Simulation summary

crystal & space group & case & theory & remark & result \\
\hline
hexagonal nickel selenide NiSe & P6$_{3}$/mmc, No. 194 & on the lattice of NiS & DFT (r2SCAN) & doubtful & Fermi-surface average of v$_{F}$ 4.477 10⁵ m/s \\
trigonal Ag-Cu-Al compound AgCuAl$_{2}$ & P3m1, No. 156 & - & DFT (r2SCAN) & - & Fermi-surface average of v$_{F}$ 8.719 10⁵ m/s; Voigt–Reuss–Hill shear modulus 33.23 GPa; Young's modulus (Voigt–Reuss–Hill average) 90.45 GPa; stiffness matrix element C11 153.5 GPa; stiffness matrix element C12 86.36 GPa; stiffness matrix element C13 74.73 GPa \\
tetragonal Cu-Al compound CuAl$_{2}$ & P4/mmm, No. 123 & - & DFT (PBEsol) & doubtful & Fermi-surface average of v$_{F}$ 10.24 10⁵ m/s \\
cubic InSb & Pm$\bar{3}$m, No. 221 & on the lattice of RhIn & DFT (PBEsol) & - & Fermi-surface average of v$_{F}$ 16.96 10⁵ m/s \\